Relaxed structures from a DFT study of the aqueous cleavage of the Si-C bond of SiF3-CH=CH2 (a cluster model of a low-k film, as made or after a plasma) by OH⁻; 3 further explicit waters

They can include metastable forms and fragments. Learned potentials proposed many of the starting structures.

The reactants' complex (2 C, 3 F, 10 H, 4 O and 1 Si atoms, charge -1, singlet), relaxed in B3LYP-D4 in a continuum of water:
20
pbc="F F F"
C -0.354 -1.651 -1.832
C -1.387 -0.795 -1.754
Si -1.175 0.971 -1.404
F -1.979 1.471 -0.12
F 0.351 1.374 -1.175
F -1.695 1.907 -2.59
O 0.906 -0.067 1.97
O 2.676 -0.328 0.062
O 0.549 2.515 2.015
O -1.292 -1.444 1.705
H 0.681 -1.333 -1.673
H -0.512 -2.712 -2.055
H -2.409 -1.162 -1.917
H 1.33 -0.337 2.798
H 2.268 0.115 -0.696
H 1.989 -0.235 0.806
H 0.699 1.508 2.001
H 1.081 2.854 1.281
H -1.298 -1.738 0.782
H -0.427 -0.914 1.8

The products' complex (2 C, 3 F, 10 H, 4 O and 1 Si atoms, charge -1, singlet), relaxed in B3LYP-D4 in a continuum of water:
20
pbc="F F F"
C -0.295 -0.424 -2.246
C -0.117 -1.728 -2.013
Si 1.41 0.529 1.602
F 0.344 1.16 2.751
F 2.652 0.688 2.667
F 2.513 -0.116 0.455
O -1.736 2.134 0.222
O 1.055 1.817 0.592
O 0.531 -0.901 1.602
O -2.081 -0.662 0.644
H -0.994 -0.066 -3.01
H 0.25 0.339 -1.681
H 0.584 -2.082 -1.249
H -1.93 -0.954 -0.27
H -0.762 2.129 0.334
H 1.514 1.782 -0.26
H -1.977 1.194 0.367
H 0.894 -1.574 1.007
H -1.196 -0.771 1.063
H -0.661 -2.494 -2.576

An intermediate (2 C, 3 F, 10 H, 4 O and 1 Si atoms, charge -1, singlet), relaxed in B3LYP-D4 in a continuum of water:
20
pbc="F F F"
C 0.737 -1.19 2.045
C 0.174 -0.014 1.718
Si 0.931 1.307 0.628
F 1.623 2.616 1.357
F -0.591 2.193 0.635
F 2.455 0.554 0.54
O 0.88 1.299 -1.061
O -2.669 0.817 -0.659
O 0.858 -1.159 -2.271
O -1.392 -1.702 -0.751
H 1.732 -1.472 1.686
H 0.223 -1.919 2.682
H -0.83 0.185 2.116
H 0.093 1.734 -1.423
H -2.25 -0.071 -0.72
H -2.01 1.355 -0.18
H 0.943 -0.246 -1.902
H 0.707 -1.036 -3.22
H -0.622 -1.569 -1.355
H -0.991 -1.68 0.134

An intermediate (2 C, 3 F, 10 H, 4 O and 1 Si atoms, charge -1, singlet), relaxed in B3LYP-D4 in a continuum of water:
20
pbc="F F F"
C 1.465 0.229 -2.923
C 1.137 0.951 -1.84
Si -0.427 0.827 -0.754
F -1.033 2.357 -1.155
F -1.313 0.012 -1.98
F 0.453 1.39 0.604
O -1.7 0.422 0.367
O 0.702 -1.506 2.423
O -1.498 -0.017 2.964
O 0.326 -1.173 -0.24
H 2.399 0.389 -3.477
H 0.812 -0.562 -3.309
H 1.862 1.72 -1.531
H -2.418 -0.065 -0.06
H -0.083 -0.991 2.746
H 0.546 -2.418 2.71
H -1.314 0.827 3.402
H -1.594 0.204 1.99
H 0.489 -1.312 0.733
H 1.189 -1.285 -0.67
